[LAK on r2SCAN geometries] amorphous oxide with a metal composition of In:Ga:Zn = 1:3:6, Ga atom (bonded to 4 O; 4.00 Å from the defect) at an O vacancy with one H 2.5 Å away (charge -1; as H on metal; the missing O was bonded to 1 Ga and 2 Zn; the metals nearest to the vacant site are Zn at 1.3 Å, Ga at 1.7 Å, Ga at 2.8 Å, Zn at 2.9 Å and Zn at 3.4 Å) (remark: such values missed their lab check; a learned potential made the glass; metals trap two of the electrons, and in HSE06 such forms are almost never as stable as charge +1): quadrupole coupling C_Q of ⁷¹Ga = 10.1 MHz
[HSE06 on r2SCAN geometries] a-GaZnO (Ga:Zn = 2:1), Ga atom (bonded to 4 O; 3.74 Å from the defect) at an O vacancy holding one H (charge +1; as H on metal; the missing O was bonded to 2 Ga and 1 Zn; nearest metals Ga at 2.1 Å, Zn at 2.4 Å, Ga at 2.5 Å, Ga at 2.6 Å and Zn at 3.2 Å) (remark: such values missed their lab check; a learned potential made the glass; the sign means little, as η is near 1): quadrupole coupling C_Q of ⁷¹Ga = 20.0 MHz
[r2SCAN] amorphous oxide with a metal composition of In:Ga:Zn = 2:3:1, Ga atom (bonded to 4 O; 3.76 Å from the defect) at an O vacancy (charge +2; the missing O was bonded to 1 In, 1 Ga and 1 Zn; nearest metals Zn at 1.7 Å, Ga at 1.9 Å, In at 2.3 Å, Ga at 3.5 Å and Ga at 3.8 Å) (remark: such values missed their lab check; a learned potential made the glass): quadrupole coupling C_Q of ⁷¹Ga = -14.2 MHz, field-gradient asymmetry η = 0.74
[LAK on r2SCAN geometries] amorphous oxide with a metal composition of In:Ga:Zn = 3:1:1, Ga atom (bonded to 4 O; 3.31 Å from the defect) at an O vacancy holding two H (charge 0; as two H on metals; the missing O was bonded to 4 In; nearest metals In at 2.1 Å, In at 2.2 Å, In at 2.4 Å, In at 2.6 Å and In at 3.8 Å) (remark: such values missed their lab check; a learned potential made the glass; the structure isn't a minimum in HSE06; the sign means little, as η is near 1): quadrupole coupling C_Q of ⁷¹Ga = 12.9 MHz
[HSE06 on r2SCAN geometries] amorphous oxide with a metal composition of In:Ga:Zn = 5:1:6, Ga atom (bonded to 4 O; 3.88 Å from the defect) at an O vacancy with one H 2.7 Å away (charge -1; as H on metal; the missing O was bonded to 2 In and 2 Zn; the metals nearest to the vacant site are In at 1.7 Å, Zn at 1.9 Å, In at 2.0 Å, Zn at 2.7 Å and Ga at 3.6 Å) (remark: such values missed their lab check; a learned potential made the glass; it may ionize in a larger cell; metals trap two of the electrons, and in HSE06 such forms are almost never as stable as charge +1): quadrupole coupling C_Q of ⁷¹Ga = 7.7 MHz
[r2SCAN with semicore states] amorphous oxide with a metal composition of In:Ga:Zn = 1:4:1, Ga atom (bonded to 4 O at 1.83 to 1.87 Å) (the lower in coupling of 2 such), pristine, quenched model 8 (remark: such values missed their lab check; a learned potential made the glass): quadrupole coupling C_Q of ⁷¹Ga = -14.3 MHz
[r2SCAN] amorphous In-Ga-Zn oxide (In:Ga:Zn = 1:2:1), Ga atom (bonded to 4 O; 3.82 Å from the defect) at interstitial H (charge -1; as a hydroxyl; nearest metals In at 2.7 Å, In at 2.9 Å, Ga at 3.1 Å, Ga at 3.2 Å and In at 3.2 Å) (remark: such values missed their lab check; a learned potential made the glass; metals trap two of the electrons, and in HSE06 such forms are almost never as stable as charge +1; includes a lasting rearrangement of the glass): quadrupole coupling C_Q of ⁷¹Ga = 18.1 MHz, field-gradient asymmetry η = 0.73
[r2SCAN] amorphous In-Ga oxide (In:Ga = 1:5), Ga atom (bonded to 4 O; 3.71 Å from the defect) (the lower in coupling of 2 such) at interstitial H (charge +1; as a hydroxyl; nearest metals Ga at 2.5 Å, Ga at 2.6 Å, In at 2.8 Å, Ga at 2.8 Å and In at 2.9 Å) (remark: such values missed their lab check; a learned potential made the glass): quadrupole coupling C_Q of ⁷¹Ga = -9.7 MHz, field-gradient asymmetry η = 0.82
[LAK on r2SCAN geometries] amorphous oxide with a metal composition of In:Ga:Zn = 1:1:2, Ga atom (bonded to 4 O; 3.33 Å from the defect) at an O vacancy (charge 0; the missing O was bonded to 1 Ga and 2 Zn; nearest metals Zn at 1.6 Å, Ga at 1.6 Å, Zn at 2.1 Å, Zn at 3.3 Å and Ga at 3.3 Å) (remark: such values missed their lab check; a learned potential made the glass; includes a lasting rearrangement of the glass; the sign means little, as η is near 1): quadrupole coupling C_Q of ⁷¹Ga = 7.0 MHz
[HSE06 on r2SCAN geometries] non-crystalline Ga2O3, Ga atom (bonded to 5 O; 3.67 Å from the defect) at an O vacancy (charge 0; the missing O was bonded to 2 Ga; nearest metals Ga at 1.4 Å, Ga at 1.6 Å, Ga at 2.7 Å, Ga at 3.6 Å and Ga at 3.6 Å) (remark: such values missed their lab check; a learned potential made the glass): quadrupole coupling C_Q of ⁷¹Ga = 14.1 MHz
[HSE06 on r2SCAN geometries] amorphous Ga-Zn oxide (Ga:Zn = 5:1), Ga atom (bonded to 4 O; 2.74 Å from the defect) at interstitial H (charge -1; as H on metal; nearest metals Ga at 1.5 Å, Zn at 2.2 Å, Ga at 2.7 Å, Ga at 3.0 Å and Ga at 3.3 Å) (remark: such values missed their lab check; a learned potential made the glass; usually not the lowest form at this charge; includes a lasting rearrangement of the glass): quadrupole coupling C_Q of ⁷¹Ga = 6.4 MHz
[LAK on r2SCAN geometries] amorphous oxide with a metal composition of In:Ga:Zn = 3:2:1, Ga atom (with a share of the trapped electrons; neighbours O at 1.85, 1.94, 2.00 and 2.08 Å; nearest metal In at 2.89 Å; 1.77 Å from the defect) at an O vacancy (charge 0; the missing O was bonded to 2 In, 1 Ga and 1 Zn; nearest metals In at 1.7 Å, Ga at 1.8 Å, Zn at 2.2 Å, In at 2.4 Å and In at 3.4 Å) (remark: such values missed their lab check; a learned potential made the glass): quadrupole coupling C_Q of ⁷¹Ga = -16.1 MHz, field-gradient asymmetry η = 0.46